DFT results

Calculations on Mo thermal ALD on Mo(321) with Mo(CO)6 as the precursor and CH3OH as the co-reactant (doses: 10 Pa for 2 s then 100 Pa for 10 s, with 5 s purges) with a mean-field microkinetic model on rev-vdW-DF2 (worse than guessing on published processes) (remark: this model missed its lab check; every site acts as a step edge in the model; the model has no sink for the precursor's carbon, so any that stays limits growth; saturation is unsure, as dense layers rebuild the surface; no growth of Mo, with solid C favoured; that may be false, as this functional puts deposition too far uphill) yield a net GPC (Mo, 100 °C) of 0.00 atoms/nm² and a net GPC (Mo, 300 °C) of 0.00 atoms/nm².